Simulation summary

monoclinic Ga₃In₃Se₅Te in Cm, No. 8, sheet, 1 layer; r2SCAN+D3(BJ) (remark: doubtful); VBM depth below vacuum: 5.91 eV
rock-salt barium oxide, (110)-oriented surface, 11.7 Å film; r2SCAN+D3(BJ); VBM depth below vacuum: 2.74 eV [measured: BaO (Fm-3m): ionisation energy 5 eV (photoemission threshold)]
β-mercury sulfide in F-43m, No. 216, (110)-oriented surface, 10.4 Å film; DFT (PBEsol); VBM depth below vacuum: 5.49 eV [measured: HgS (phase not stated): ionisation energy 5.9 eV (photoelectric threshold)]
lonsdaleite germanium, (11-20)-oriented surface, 12.0 Å film, hydrogen-capped; DFT (PBEsol); VBM depth below vacuum: 4.34 eV